Relaxed structures from a DFT study of interstitial H near the interface of amorphous Al2O3 on monolayer WSe2

They can include metastable forms and reference structures, such as a clean host or a free molecule. Learned potentials proposed many of the starting structures, and made any amorphous part.

A periodic cell (Al64H9O100Se32W16, charge +1), relaxed in r2SCAN+rVV10:
221
Lattice="13.1978 0 0 0 11.4296 0 0 0 19.3007" pbc="T T T"
Se 3.997 6.646 1.54
Se 5.649 9.531 1.536
Se 0.707 0.943 1.62
Se 3.992 0.958 1.563
Se 7.308 0.969 1.57
Se 10.602 0.968 1.615
Se 2.334 3.803 1.578
Se 5.65 3.802 1.576
Se 8.944 3.826 1.621
Se 0.679 6.668 1.596
Se 7.313 6.654 1.563
Se 10.596 6.693 1.629
Se 2.336 9.527 1.551
Se 8.959 9.534 1.569
Se 12.238 9.541 1.588
Se 12.226 3.849 1.657
W 5.647 0.005 3.219
W 8.936 0.002 3.249
W 3.991 2.858 3.242
W 2.359 5.709 3.232
W 5.648 5.716 3.228
W 0.699 8.585 3.24
W 3.999 8.559 3.194
W 7.289 8.57 3.21
W 2.366 11.421 3.242
W 12.25 -0.001 3.274
W 0.705 2.865 3.277
W 7.293 2.86 3.26
W 10.584 2.867 3.292
W 8.942 5.728 3.275
W 12.236 5.738 3.297
W 10.595 8.592 3.268
Se 0.722 0.949 4.916
Se 4.01 0.95 4.905
Se 7.28 0.947 4.912
Se 10.58 0.941 4.934
Se 2.36 3.819 4.927
Se 5.636 3.818 4.912
Se 8.925 3.818 4.948
Se 0.724 6.677 4.901
Se 4.005 6.67 4.882
Se 7.276 6.688 4.906
Se 2.381 9.502 4.881
Se 5.629 9.518 4.864
Se 8.908 9.518 4.892
Se 12.257 9.53 4.933
Se 12.249 3.818 4.958
Se 10.583 6.698 4.951
H 1.276 7.44 6.994
H 1.599 11.162 7.056
H 9.543 6.255 7.43
O 12.33 0.573 7.684
H 7.44 8.465 7.784
O 6.959 9.31 7.845
O 9.695 10.237 7.781
O 1.416 10.544 7.777
O 1.373 2.241 7.907
Al 10.612 0.378 8.017
O 9.437 5.458 7.955
O 1.258 7.62 7.954
O 4.189 7.459 8.107
O 9.09 1.118 8.179
O 6.802 6.118 8.187
O 6.611 0.429 8.328
O 11.623 3.217 8.349
O 7.097 3.383 8.264
O 4.266 1.904 8.364
O 12.025 5.974 8.402
O 12.099 8.935 8.424
Al 8.026 10.862 8.379
Al 12.944 2.163 8.452
O 4.38 4.671 8.546
Al 5.286 8.893 8.467
O 4.21 10.287 8.551
Al 12.959 10.542 8.597
Al 5.397 3.243 8.653
Al 10.887 4.722 8.845
Al 7.918 4.964 8.801
Al 12.851 7.361 8.785
Al 5.297 6.269 8.949
Al 5.036 0.389 8.966
Al 2.594 1.993 9.043
Al 2.666 7.331 8.975
Al 8.288 2.339 9.066
Al 10.527 9.429 9.102
Al 2.414 10.31 9.266
O 9.317 3.71 9.544
O 11.323 11.024 9.656
O 2.253 5.831 9.788
O 5.841 7.964 9.849
O 9.728 8.174 9.947
O 2.696 0.467 9.992
O 0.7 10.102 10.035
Al 3.49 4.555 10.136
O 2.815 8.722 10.092
O 8.404 10.46 10.126
O 13.125 1.717 10.231
O 2.45 3.123 10.443
O 5.411 3.231 10.461
O 0.186 7.392 10.526
O 7.805 1.699 10.607
O 7.568 4.995 10.649
O 5.093 0.587 10.72
O 10.612 5.496 10.704
O 4.737 5.776 10.718
Al 11.933 0.688 11.136
Al 1.081 5.923 11.153
Al 8.566 8.967 11.176
O 0.083 4.447 11.331
Al 9.204 4.421 11.259
Al 10.616 7.217 11.36
Al 13.153 9.166 11.366
Al 8.591 0.269 11.451
Al 6.218 1.756 11.453
Al 6.017 4.611 11.528
Al 5.804 7.86 11.544
Al 3.503 0.651 11.641
Al 0.85 2.717 11.551
O 10.246 0.916 11.692
O 11.437 8.809 11.723
Al 2.926 8.924 11.838
O 8.993 7.442 12.072
O 6.926 9.043 12.062
O 10.418 3.473 12.205
Al 11.717 4.714 12.205
O 4.246 7.938 12.345
O 12.595 10.788 12.255
O 2.352 5.911 12.415
O 3.6 10.444 12.42
O 7.089 0.417 12.543
O 1.805 0.951 12.546
O 6.24 6.388 12.548
O 1.309 8.809 12.532
O 9.112 10.078 12.547
O 6.625 3.188 12.633
O 12.54 1.828 12.652
Al 4.215 6.216 12.726
O 11.653 6.46 12.698
O 4.452 4.425 12.776
O 4.238 1.792 12.863
O 1.727 3.355 13.122
O 8.639 5.088 13.098
Al 10.878 9.994 13.103
Al 10.599 1.915 13.247
Al 7.907 6.689 13.173
Al 0.249 0.465 13.505
Al 7.436 9.664 13.663
O 8.741 2.181 13.825
Al 2.709 4.745 13.85
Al 2.678 1.847 13.93
Al 5.19 3.11 13.861
Al 7.924 3.731 13.894
O 12.228 4.284 13.862
O 10.886 0.078 14.085
Al 7.501 0.993 14.134
Al 3.973 10.378 14.152
Al 11.812 7.059 14.326
Al 1.202 8.95 14.287
O 7.74 7.97 14.425
O 10.989 8.681 14.409
Al 0.449 3.513 14.458
O 3.822 6.089 14.49
O 5.607 9.934 14.649
O 0.501 10.518 14.716
O 6.53 4.316 14.833
O 2.91 9.074 14.815
O 7.955 10.893 14.83
O 3.334 0.413 14.941
O 0.94 1.817 14.909
O 6.124 1.796 14.925
O 3.606 3.244 14.912
O 11 2.32 15.002
O 0.242 7.619 14.954
H 5.678 7.801 15.046
O 1.454 4.89 15.096
Al 11.208 4.057 15.351
O 11.092 5.935 15.493
Al 10.682 0.657 15.771
O 9.407 4.171 15.949
O 5.726 7.464 15.957
Al 4.301 6.362 16.128
Al 7.671 7.72 16.245
Al 10.614 8.957 16.159
O 12.816 3.605 16.26
O 8.999 1.21 16.474
Al 6.631 4.666 16.542
Al 5.82 10.111 16.45
O 9.972 10.491 16.546
O 12.285 0.526 16.581
O 9.463 7.711 16.58
Al 3.014 8.864 16.631
Al 0.217 10.567 16.563
Al 8.28 10.95 16.598
Al 3.241 0.437 16.716
Al 0.337 1.848 16.733
Al 6.082 1.766 16.704
Al 3.608 3.454 16.716
Al 9.663 5.918 16.674
Al 0.889 4.813 16.772
O 7.743 5.995 16.821
Al 0.236 7.794 16.799
O 4.835 4.797 16.88
O 12.193 9.059 16.912
O 7.328 9.322 16.916
O 1.362 9.193 17.007
O 4.101 10.257 17.004
O 6.587 0.168 17.09
O 1.542 0.477 17.139
O 4.329 1.856 17.143
Al 8.986 2.828 17.063
O 3.252 7.259 17.107
O 7.155 3.102 17.264
O 2.01 3.565 17.359
O 0.288 6.242 17.5
O 10.268 2.881 18.248
O 10.466 5.476 18.172
H 11.363 5.827 18.252
O 12.797 2.188 18.432
H 11.794 2.381 18.372
H 10.444 3.844 18.422
H 13.178 2.885 18.986

A periodic cell (Al64H9O100Se32W16, charge +1), relaxed in r2SCAN+rVV10:
221
Lattice="13.1978 0 0 0 11.4296 0 0 0 19.3007" pbc="T T T"
Se 3.998 6.59 1.548
Se 5.651 9.474 1.544
Se 0.706 0.888 1.623
Se 3.994 0.901 1.568
Se 7.31 0.912 1.578
Se 10.603 0.914 1.621
Se 2.335 3.748 1.584
Se 5.652 3.746 1.584
Se 8.945 3.77 1.63
Se 0.679 6.611 1.604
Se 7.314 6.597 1.571
Se 10.598 6.636 1.639
Se 2.337 9.47 1.558
Se 8.96 9.477 1.577
Se 12.239 9.485 1.595
Se 12.225 3.796 1.668
W 3.992 2.802 3.248
W 2.36 5.653 3.24
W 5.649 5.66 3.236
W 0.7 8.529 3.248
W 3.999 8.503 3.201
W 7.291 8.514 3.218
W 2.366 11.366 3.246
W 5.649 11.378 3.227
W 0.707 2.81 3.283
W 7.295 2.804 3.269
W 10.585 2.812 3.301
W 8.943 5.672 3.284
W 12.238 5.683 3.307
W 10.597 8.537 3.277
W 8.938 11.375 3.257
W 12.252 11.374 3.28
Se 0.724 0.894 4.919
Se 4.01 0.893 4.911
Se 7.281 0.89 4.92
Se 10.581 0.886 4.941
Se 2.362 3.763 4.933
Se 5.636 3.762 4.919
Se 0.727 6.621 4.911
Se 4.005 6.614 4.89
Se 7.276 6.631 4.915
Se 2.381 9.448 4.888
Se 5.629 9.461 4.871
Se 8.909 9.461 4.901
Se 12.259 9.475 4.94
Se 8.926 3.762 4.958
Se 12.251 3.761 4.966
Se 10.584 6.642 4.96
H 1.283 7.446 6.993
H 1.605 11.168 7.051
H 9.549 6.265 7.432
O 12.337 0.585 7.682
H 7.448 8.479 7.784
O 6.966 9.323 7.845
O 9.7 10.246 7.778
O 1.423 10.553 7.775
O 1.379 2.25 7.904
Al 10.618 0.387 8.006
O 9.442 5.467 7.955
O 1.264 7.629 7.951
O 4.196 7.469 8.104
O 9.098 1.129 8.177
O 6.809 6.129 8.188
O 6.619 0.443 8.329
O 11.631 3.231 8.35
O 7.104 3.394 8.263
O 4.273 1.915 8.361
O 12.029 5.987 8.399
O 12.106 8.947 8.423
Al 8.033 10.874 8.378
Al 12.95 2.174 8.45
O 4.387 4.682 8.544
Al 5.292 8.904 8.463
O 4.217 10.298 8.548
Al 12.965 10.554 8.597
Al 5.405 3.253 8.651
Al 10.894 4.734 8.845
Al 7.924 4.974 8.802
Al 12.857 7.373 8.783
Al 5.303 6.281 8.948
Al 5.042 0.4 8.965
Al 2.601 2.003 9.04
Al 2.672 7.342 8.972
Al 8.296 2.349 9.065
Al 10.533 9.441 9.101
Al 2.421 10.321 9.263
O 9.324 3.719 9.545
O 11.33 11.035 9.653
O 2.261 5.842 9.786
O 5.845 7.976 9.847
O 9.737 8.185 9.945
O 2.704 0.478 9.989
O 0.708 10.113 10.034
Al 3.498 4.565 10.134
O 2.823 8.733 10.089
O 8.414 10.47 10.125
O 13.133 1.727 10.229
O 2.458 3.134 10.44
O 5.419 3.24 10.459
O 0.194 7.402 10.524
O 7.814 1.709 10.606
O 7.575 5.005 10.649
O 5.101 0.597 10.719
O 10.62 5.506 10.702
O 4.745 5.785 10.717
Al 11.94 0.698 11.133
Al 1.089 5.934 11.151
Al 8.575 8.977 11.175
Al 9.213 4.431 11.259
O 0.092 4.458 11.329
Al 10.625 7.227 11.358
Al 13.161 9.177 11.364
Al 8.6 0.28 11.45
Al 6.226 1.766 11.452
Al 0.858 2.728 11.549
Al 6.024 4.62 11.527
Al 5.813 7.871 11.542
Al 3.511 0.662 11.639
O 10.254 0.926 11.691
O 11.445 8.819 11.721
Al 2.935 8.934 11.835
O 9.002 7.452 12.07
O 6.935 9.053 12.059
O 10.427 3.484 12.205
Al 11.726 4.724 12.204
O 4.254 7.949 12.342
O 12.604 10.799 12.253
O 2.361 5.921 12.413
O 3.609 10.454 12.418
O 7.098 0.426 12.542
O 1.815 0.961 12.543
O 6.248 6.399 12.547
O 1.318 8.819 12.529
O 9.121 10.088 12.546
O 6.634 3.198 12.631
O 12.55 1.839 12.65
Al 4.224 6.227 12.725
O 11.663 6.47 12.695
O 4.462 4.436 12.775
O 4.247 1.802 12.86
O 1.737 3.366 13.12
O 8.647 5.098 13.096
Al 10.887 10.005 13.101
Al 10.609 1.925 13.246
Al 7.916 6.7 13.171
Al 0.259 0.475 13.502
Al 7.445 9.675 13.661
O 8.751 2.191 13.824
Al 2.718 4.756 13.848
Al 2.688 1.857 13.927
Al 5.199 3.12 13.86
Al 7.933 3.741 13.891
O 12.238 4.294 13.861
O 10.895 0.088 14.083
Al 7.51 1.004 14.133
Al 3.983 10.388 14.149
Al 11.821 7.07 14.323
Al 1.212 8.96 14.285
O 7.751 7.981 14.422
O 10.999 8.692 14.407
Al 0.459 3.523 14.456
O 3.831 6.1 14.488
O 5.617 9.943 14.645
O 0.511 10.528 14.713
O 6.54 4.325 14.832
O 2.92 9.085 14.812
O 7.964 10.904 14.829
O 3.345 0.424 14.938
O 0.95 1.827 14.906
O 6.134 1.807 14.924
O 3.616 3.254 14.91
O 11.011 2.33 15.001
O 0.252 7.629 14.951
H 5.691 7.808 15.042
O 1.464 4.9 15.094
Al 11.219 4.067 15.351
O 11.102 5.945 15.49
Al 10.692 0.667 15.77
O 9.418 4.181 15.95
O 5.739 7.471 15.952
Al 4.313 6.373 16.126
Al 7.681 7.73 16.243
Al 10.624 8.968 16.156
O 12.827 3.613 16.259
Al 5.831 10.122 16.447
O 9.009 1.22 16.472
Al 6.643 4.676 16.54
O 9.982 10.501 16.544
O 12.295 0.535 16.578
O 9.473 7.721 16.578
Al 3.025 8.874 16.628
Al 0.227 10.576 16.559
Al 8.29 10.961 16.596
Al 3.252 0.448 16.713
Al 6.093 1.777 16.703
Al 0.346 1.855 16.727
Al 3.62 3.466 16.715
Al 9.674 5.928 16.672
Al 0.9 4.824 16.771
O 7.755 6.005 16.819
Al 0.245 7.804 16.796
O 4.848 4.808 16.878
O 12.203 9.069 16.909
O 7.337 9.332 16.913
O 1.372 9.202 17.003
O 4.112 10.267 17
O 6.598 0.178 17.088
O 1.553 0.486 17.135
O 4.34 1.867 17.142
Al 8.999 2.837 17.064
O 3.266 7.271 17.106
O 7.167 3.112 17.263
O 2.025 3.583 17.36
O 0.298 6.253 17.497
O 10.284 2.886 18.246
O 10.48 5.483 18.167
H 11.378 5.834 18.247
O 12.82 2.19 18.432
H 11.818 2.387 18.379
H 10.462 3.85 18.419
H 0.013 2.88 18.988

A periodic cell (Al64H9O100Se32W16, charge -1), relaxed in r2SCAN+rVV10:
221
Lattice="13.1978 0 0 0 11.4296 0 0 0 19.3007" pbc="T T T"
Se 4.08 0.974 1.53
Se 7.397 0.985 1.534
Se 2.43 3.818 1.547
Se 5.738 3.814 1.542
Se 4.085 6.657 1.509
Se 7.399 6.665 1.518
Se 2.421 9.54 1.52
Se 5.734 9.547 1.497
Se 9.048 9.547 1.522
Se 12.335 9.552 1.547
Se 0.803 0.958 1.577
Se 10.692 0.977 1.569
Se 9.033 3.835 1.573
Se 12.325 3.858 1.608
Se 0.778 6.682 1.559
Se 10.691 6.698 1.573
W 2.454 0.006 3.211
W 5.738 0.022 3.184
W 9.027 0.015 3.207
W 12.342 0.015 3.231
W 0.797 2.876 3.239
W 4.083 2.871 3.214
W 7.386 2.873 3.223
W 10.676 2.879 3.244
W 2.448 5.722 3.205
W 5.74 5.729 3.194
W 9.035 5.739 3.226
W 0.789 8.595 3.21
W 4.083 8.572 3.159
W 7.382 8.582 3.165
W 10.686 8.6 3.218
W 12.331 5.75 3.252
Se 5.721 9.531 4.82
Se 9.002 9.528 4.847
Se 0.806 0.961 4.884
Se 4.102 0.962 4.875
Se 7.374 0.959 4.877
Se 10.67 0.958 4.889
Se 2.448 3.829 4.897
Se 5.731 3.833 4.88
Se 9.021 3.832 4.905
Se 12.337 3.83 4.914
Se 0.808 6.689 4.877
Se 4.097 6.684 4.852
Se 7.373 6.701 4.864
Se 10.674 6.707 4.904
Se 2.467 9.517 4.855
Se 12.339 9.544 4.89
H 1.457 7.601 7.078
H 1.7 11.241 7.192
H 9.568 6.248 7.467
O 12.36 0.574 7.688
H 7.452 8.46 7.737
O 6.983 9.312 7.77
O 9.734 10.26 7.757
O 1.49 10.543 7.828
O 1.421 2.194 7.923
O 9.472 5.424 7.95
O 1.351 7.628 8.04
Al 10.648 0.393 8.082
O 6.862 6.075 8.095
O 4.198 7.478 8.092
O 9.113 1.121 8.222
O 6.625 0.402 8.309
O 11.673 3.221 8.348
O 7.076 3.356 8.321
O 12.054 5.99 8.346
O 12.158 8.952 8.342
O 4.303 1.902 8.405
Al 8.05 10.851 8.365
Al 12.987 2.153 8.472
O 4.387 4.7 8.526
Al 5.317 8.906 8.458
O 4.235 10.282 8.591
Al 13.018 10.547 8.619
Al 5.381 3.271 8.716
Al 7.946 4.936 8.811
Al 12.885 7.377 8.752
Al 10.934 4.726 8.852
Al 5.36 6.274 8.86
Al 5.07 0.384 9.008
Al 10.588 9.421 9.046
Al 2.632 1.989 9.092
Al 8.269 2.313 9.123
Al 2.749 7.318 9.098
Al 2.462 10.262 9.372
O 9.317 3.685 9.543
O 11.372 10.996 9.652
O 5.919 7.957 9.768
O 2.323 5.825 9.897
O 9.81 8.156 9.877
O 2.731 0.451 10.026
O 0.742 10.039 10.05
O 8.408 10.435 10.092
O 13.156 1.681 10.23
Al 3.618 4.579 10.217
O 2.921 8.682 10.242
O 2.482 3.156 10.44
O 5.273 3.359 10.532
O 0.119 7.385 10.502
O 7.728 1.689 10.644
O 7.591 5.006 10.649
O 4.935 5.888 10.632
O 10.656 5.47 10.659
O 5.114 0.591 10.752
Al 0.998 5.916 11.145
Al 8.571 8.889 11.093
Al 11.957 0.679 11.172
O 0.058 4.38 11.262
Al 9.219 4.414 11.262
Al 10.738 7.206 11.305
Al 5.739 7.573 11.449
Al 0.018 9.175 11.442
Al 8.556 0.235 11.451
Al 0.928 2.705 11.531
O 10.233 0.868 11.646
Al 6.164 1.758 11.597
Al 6.023 4.703 11.604
Al 3.523 0.585 11.696
O 11.477 8.816 11.74
O 6.95 8.806 11.904
O 9.129 7.406 12.002
Al 3.046 8.749 12.04
O 10.44 3.429 12.138
Al 11.729 4.665 12.175
O 12.652 10.793 12.263
O 1.811 1.063 12.464
O 1.954 6.131 12.532
O 9.057 10.028 12.488
O 3.609 10.391 12.504
O 7.094 0.384 12.591
O 6.423 6.304 12.641
O 4.367 7.739 12.584
O 1.365 8.839 12.615
O 12.499 1.785 12.658
O 6.599 3.256 12.652
O 11.699 6.422 12.671
O 4.306 1.852 12.821
O 4.488 4.731 13.006
O 1.762 3.435 13.1
O 8.728 5.062 13.1
Al 8.086 6.708 13.149
Al 10.812 9.938 13.095
Al 10.572 1.887 13.211
Al 0.319 0.47 13.506
Al 7.348 9.6 13.49
O 8.735 2.168 13.704
Al 2.603 5.055 13.739
O 12.175 4.243 13.848
Al 4.961 6.446 13.79
H 5.628 9.659 13.841
Al 2.702 1.952 13.889
Al 5.201 3.191 13.927
Al 7.974 3.742 13.963
O 10.743 0.016 14.057
Al 7.574 0.943 14.216
Al 11.799 7.034 14.306
O 7.832 7.991 14.34
Al 4.109 10.454 14.283
Al 0.443 3.534 14.401
O 10.924 8.634 14.398
Al 1.273 8.942 14.378
O 0.46 10.484 14.722
O 3.036 0.445 14.78
O 0.831 1.838 14.842
O 6.514 4.333 14.84
O 3.52 6.174 14.809
O 7.734 10.732 14.822
O 6.211 1.828 14.937
O 3.644 3.186 14.949
O 10.937 2.273 14.998
O 0.207 7.618 14.964
O 2.963 9.149 15.033
O 1.378 4.872 15.081
Al 11.163 4.017 15.331
O 5.747 6.988 15.449
O 11.02 5.913 15.475
Al 10.585 0.598 15.728
O 4.991 10.981 15.729
O 9.268 4.128 15.788
Al 7.415 7.643 16.081
Al 10.482 8.916 16.135
O 8.801 1.152 16.191
O 12.747 3.579 16.276
Al 4.321 6.397 16.337
O 12.196 0.462 16.547
O 9.293 7.699 16.531
Al 0.186 10.54 16.545
Al 3.302 0.345 16.571
Al 0.277 1.779 16.64
Al 6.55 4.635 16.563
Al 9.53 5.918 16.622
O 9.823 10.454 16.568
Al 8.102 10.82 16.556
Al 6.04 1.616 16.697
Al 3.584 3.403 16.722
Al 0.845 4.77 16.747
Al 0.107 7.755 16.786
Al 8.853 2.748 16.895
O 7.667 5.954 16.861
Al 2.98 8.928 16.888
O 12.063 9.007 16.904
O 6.994 9.184 16.933
O 1.507 0.435 17.034
O 4.786 4.757 16.981
O 1.257 9.098 17.054
O 4.303 1.81 17.154
O 7.084 3.047 17.238
Al 5.591 10.238 17.17
O 1.988 3.579 17.372
O 3.632 7.467 17.442
O 6.717 0.181 17.51
O 0.277 6.212 17.497
O 3.832 10.278 17.678
O 10.142 2.741 18.077
O 10.351 5.372 18.091
H 11.265 5.682 18.147
H 11.765 2.257 18.292
H 10.317 3.695 18.284
O 12.756 2.093 18.39
H 13.111 2.857 18.867

A periodic cell (Al64H9O100Se32W16, charge -1), relaxed in r2SCAN+rVV10:
221
Lattice="13.1978 0 0 0 11.4296 0 0 0 19.3007" pbc="T T T"
Se 4.049 1.124 1.509
Se 7.364 1.129 1.504
Se 10.66 1.118 1.549
Se 2.398 3.967 1.525
Se 5.706 3.965 1.515
Se 9.002 3.985 1.546
Se 0.748 6.832 1.532
Se 4.054 6.811 1.49
Se 7.366 6.817 1.496
Se 10.656 6.845 1.539
Se 2.398 9.694 1.498
Se 5.705 9.695 1.475
Se 9.014 9.694 1.5
Se 12.303 9.701 1.521
Se 0.773 1.111 1.554
Se 12.299 3.999 1.577
W 4.06 8.727 3.141
W 7.347 8.733 3.147
W 2.421 0.159 3.19
W 5.707 0.168 3.161
W 8.996 0.163 3.182
W 12.312 0.163 3.207
W 0.766 3.024 3.217
W 4.053 3.023 3.19
W 7.353 3.021 3.192
W 10.646 3.025 3.215
W 2.415 5.872 3.182
W 5.71 5.877 3.17
W 9.004 5.888 3.2
W 12.297 5.896 3.218
W 0.758 8.745 3.181
W 10.655 8.746 3.192
Se 0.772 6.839 4.846
Se 4.066 6.835 4.829
Se 7.342 6.848 4.842
Se 2.434 9.668 4.829
Se 5.695 9.685 4.808
Se 8.973 9.679 4.824
Se 0.771 1.109 4.865
Se 4.071 1.112 4.852
Se 7.344 1.111 4.85
Se 10.641 1.105 4.866
Se 2.417 3.979 4.875
Se 5.704 3.981 4.855
Se 8.989 3.977 4.873
Se 12.303 3.98 4.886
Se 10.644 6.852 4.877
Se 12.308 9.69 4.863
H 1.498 7.581 7.08
H 1.722 11.21 7.223
H 9.581 6.231 7.461
O 12.347 0.524 7.69
H 7.441 8.384 7.754
O 6.969 9.237 7.761
O 9.72 10.19 7.788
O 1.503 10.502 7.844
O 1.431 2.125 7.929
O 9.487 5.4 7.932
O 1.389 7.584 8.043
Al 10.637 0.318 8.092
O 6.888 6.077 8.127
O 6.596 0.344 8.243
O 9.111 1.072 8.179
O 4.25 7.44 8.178
O 11.701 3.2 8.337
O 7.094 3.333 8.297
O 12.066 5.959 8.342
O 4.296 1.859 8.415
O 12.161 8.9 8.357
Al 8.018 10.787 8.355
Al 12.99 2.106 8.462
O 4.417 4.658 8.531
Al 5.352 8.865 8.544
O 4.235 10.221 8.642
Al 13.02 10.5 8.614
Al 5.398 3.218 8.7
Al 10.947 4.697 8.839
Al 7.967 4.911 8.804
Al 12.916 7.332 8.751
Al 5.388 6.219 8.903
Al 5.069 0.338 9.001
Al 2.627 1.931 9.116
Al 8.305 2.288 9.078
Al 2.767 7.263 9.127
Al 10.585 9.351 9.075
Al 2.466 10.206 9.406
O 9.346 3.655 9.517
O 11.364 10.945 9.659
O 2.345 5.756 9.899
O 6.004 7.972 9.878
O 9.749 8.134 9.912
O 0.741 9.999 10.049
O 2.716 0.4 10.061
O 8.269 10.397 10.085
O 13.165 1.644 10.225
Al 3.64 4.516 10.22
O 2.92 8.612 10.288
O 2.483 3.106 10.457
O 5.291 3.313 10.521
O 0.189 7.338 10.485
O 7.753 1.667 10.586
O 7.608 4.947 10.644
O 5.106 0.566 10.745
O 10.642 5.445 10.654
O 4.943 5.848 10.652
Al 1.032 5.875 11.148
Al 11.949 0.651 11.155
Al 9.23 4.362 11.248
Al 8.498 8.922 11.174
O 0.065 4.363 11.272
Al 10.663 7.179 11.311
Al 8.576 0.192 11.435
Al 0.012 9.108 11.404
Al 6.206 1.734 11.531
Al 0.905 2.683 11.545
Al 5.757 7.581 11.54
O 10.239 0.925 11.596
Al 6.045 4.659 11.599
Al 3.534 0.527 11.714
O 11.508 8.729 11.711
O 9.059 7.403 12.024
Al 3.013 8.597 12.091
O 6.872 8.873 12.141
O 10.437 3.413 12.166
Al 11.73 4.642 12.182
O 9.223 10.078 12.33
O 12.613 10.745 12.259
O 7.069 0.405 12.518
O 2.007 6.134 12.53
O 3.608 10.293 12.508
O 1.831 0.954 12.553
O 12.533 1.764 12.636
O 6.612 3.202 12.634
O 6.457 6.258 12.641
O 1.314 8.794 12.6
O 11.645 6.382 12.681
O 4.402 7.692 12.678
O 4.259 1.82 12.828
O 4.516 4.672 13.013
Al 10.855 9.92 13.048
O 1.774 3.398 13.105
O 8.737 5.017 13.124
Al 10.571 1.839 13.206
Al 8.102 6.651 13.198
Al 0.28 0.436 13.508
O 8.73 2.101 13.75
O 12.211 4.192 13.835
Al 2.641 5.053 13.766
Al 5.039 6.302 13.834
Al 7.031 9.429 13.837
Al 2.716 1.915 13.909
Al 5.201 3.103 13.914
O 10.784 0.007 14.03
Al 7.996 3.684 13.967
Al 7.508 0.887 14.135
Al 11.773 6.987 14.313
Al 1.138 8.895 14.339
Al 3.872 10.323 14.272
Al 0.48 3.512 14.416
O 7.833 7.891 14.425
O 10.942 8.61 14.38
O 0.445 10.476 14.746
O 7.857 10.71 14.719
O 6.525 4.177 14.845
O 3.592 6.171 14.825
O 5.462 9.767 14.78
O 3.242 0.434 14.908
O 6.1 1.669 14.901
O 0.858 1.799 14.868
O 2.807 9.028 14.927
O 10.955 2.227 14.993
O 3.64 3.188 14.963
O 0.167 7.57 14.997
O 1.393 4.875 15.082
Al 11.169 3.967 15.299
O 11.037 5.831 15.453
O 5.925 6.629 15.487
Al 10.529 0.55 15.712
O 9.3 4.064 15.805
Al 10.512 8.885 16.123
Al 7.57 7.499 16.176
O 8.781 1.106 16.292
O 12.768 3.562 16.259
Al 4.32 6.555 16.395
O 12.125 0.419 16.549
Al 6.489 4.74 16.508
O 9.813 10.403 16.516
Al 8.074 10.757 16.496
Al 0.116 1.777 16.637
O 9.419 7.593 16.556
Al 0.135 10.51 16.582
Al 3.085 0.526 16.688
Al 5.982 1.615 16.679
Al 3.585 3.508 16.737
Al 9.631 5.816 16.674
Al 5.546 9.768 16.693
Al 0.849 4.795 16.754
Al 0.144 7.748 16.826
Al 3.001 8.83 16.767
O 7.209 9.104 16.845
Al 8.783 2.731 16.928
O 12.098 9.017 16.903
O 7.787 5.849 16.974
H 2.68 7.013 16.968
O 1.369 0.498 17.114
O 4.747 4.86 17.054
O 4.644 8.186 17.095
O 1.292 9.114 17.118
O 3.846 10.432 17.065
O 6.438 11.396 17.092
O 4.247 1.864 17.163
O 7.004 3.038 17.203
O 2.013 3.672 17.424
O 0.156 6.183 17.516
O 10.041 2.75 18.148
O 10.513 5.309 18.113
H 11.44 5.602 18.096
H 11.578 2.261 18.291
H 10.28 3.702 18.315
O 12.585 2.114 18.38
H 12.917 2.9 18.839
